Simulation summary

rev-vdW-DF2 predicts that SiF4 adsorbed on the Si-terminated Mo5Si3(110) surface has an adsorbate F–Si bond length of 1.57 Å.